Simulation summary

Within PBEsol+D3(BJ), MgCdZn2O4 (Amm2) (+2.4% biaxial strain in the (001) plane, other dimensions held) is found to have a hole effective mass (harmonic mean over directions) of 0.448 m₀.
Within PBE, MnCoB2 (Pmn2_1, orthorhombic) (-2.4% uniaxial strain along [001]) is found to have a DOS near EF (about ±0.2 eV) of 0.507 states/eV per atom, a near-EF spin polarization of -45.05 %, a largest atomic spin magnetic moment of 1.736 μB, a strain energy of 5.991 meV/atom and an applied uniaxial stress (σ > 0 for tension) of -9.972 GPa.
Within r2SCAN, CdSiBi2 (P3m1, trigonal) (remark: doubtful) is found to have a DOS near EF (about ±0.2 eV) of 0.407 states/eV per atom.
Fe5Co3 (Im-3m, cubic) (+3% biaxial strain in the (111) plane) was studied in LDA, where its DOS near EF (about ±0.2 eV) equals 0.616 states/eV per atom, its near-EF spin polarization equals -37.33 % and its largest atomic spin magnetic moment equals 2.652 μB.